DFT results

- MgZn2O3 (#44): SevenNet-l3i5 (machine-learned potential) relative total energy (Cm phase taken as zero) 0.23 meV/atom
- CsCl-type CoFe: PBE ΔHf -0.07 eV/atom
- Cu3Sb2P4 (#215): PBEsol ΔHf 0.39 eV/atom
- ZrMoTi2O8 (#21): PET-OMat-S (machine-learned potential) (remark: without LO-TO splitting) highest optical phonon frequency at Γ 758 cm-1
- Zr6PtZn (#200): PBE calculated bandgap 0.00 eV
- TiSiC2 (P3m1): HSE06 calculated bandgap 1.66 eV
- W3Mo5 (#10): PET-MAD-S 1.6 (machine-learned potential) bulk modulus B 204 GPa
- SiC (#156), uniaxially strained by +1% along [0001]: RPBE direction-averaged hole mass mh (harmonic mean) 0.620 m₀ [experimental value: unstrained SiC (phase not stated): hole mass 1 m_e (mean value)]